At the DD-PBE0 on HSE06 geometries level, a substitutional zirconium impurity at the hafnium site (Zr_Hf) in monoclinic HfO₂ in P2₁/c (charge -1, spin 1/2, about C1 symmetry, nucleus: Hf with 7 O at 2.04 to 2.26 Å, 3.41 Å from the atom with the most spin) (remark: hardly checked against measurements for such a metal; the orbital term is left out, and may be large; the isotropic part lacks core polarization) shows an isotropic component of the ¹⁷⁷Hf hyperfine tensor of 7.08 MHz and a ¹⁷⁷Hf anisotropic hyperfine parameter b (A∥ = a + 2b) of 0.20 MHz.
At the DD-PBE0 on HSE06 geometries level, a substitutional aluminum impurity at the silicon site (Al_Si) in hafnon (HfSiO₄) (charge 0, spin 1/2, about Cs symmetry, nucleus: Hf with 8 O at 2.09 to 2.35 Å, 2.35 Å from the atom with the most spin) (remark: a lower, rearranged state exists; the isotropic part lacks core polarization) shows an isotropic component of the ¹⁷⁷Hf hyperfine tensor of -10.0 MHz and a ¹⁷⁷Hf anisotropic hyperfine parameter b (A∥ = a + 2b) of -0.52 MHz.
At the PBEsol on HSE06 geometries level, a substitutional aluminum impurity at the zirconium site (Al_Zr) in monoclinic ZrHfO₄ in Pc (polar orthorhombic phase, Hf and Zr in alternate (001) planes, charge +1, spin 1, about C1 symmetry, nucleus: Hf with 7 O at 2.09 to 2.21 Å, 2.17 Å from the atom with the most spin) (remark: a lower, rearranged state exists; the isotropic part lacks core polarization) shows an isotropic component of the ¹⁷⁷Hf hyperfine tensor of -7.76 MHz and a ¹⁷⁷Hf anisotropic hyperfine parameter b (A∥ = a + 2b) of -0.33 MHz.
According to HSE06, Hf on In's site next to a vacancy of Ga in InGaZnO4 in P2/m (Ga and Zn ordered in rows, charge -1, spin 1/2, on the In site with 6 O at a mean 2.19 Å, about C1 symmetry, nucleus: Hf with 7 O at 1.97 to 2.41 Å, part of the defect, 4.5 Å from the atom with the most spin) (remark: the isotropic part lacks core polarization) has an isotropic component of the ¹⁷⁷Hf hyperfine tensor of -0.26 MHz and a ¹⁷⁷Hf anisotropic hyperfine parameter b (A∥ = a + 2b) of 0.05 MHz.